Computed values

(110)-oriented Mg2HfO4 surface [No. 12], 12.6 Å film by r2SCAN → electron affinity 2.10 eV
(010)-oriented Sr2N2Cl surface [No. 15], 4.1 Å film by r2SCAN → mean distance to the nearest neighbour 2.083 Å, distance between the film's outermost nuclei 2.623 Å, shortest distance between two atoms 1.326 Å
Ca2Pd6Sb [No. 12] by rev-vdW-DF2 → density of states within about 0.2 eV of the Fermi level 0.474 states/eV per atom
Mg4Pt5Cu [P4/mmm] by PBEsol → density of states within about 0.2 eV of the Fermi level 0.269 states/eV per atom, shear modulus (Hill average) 60.01 GPa, Young's modulus (Hill average) 158.8 GPa, elastic constant C11 244.8 GPa, elastic constant C12 74.25 GPa, elastic constant C13 136.3 GPa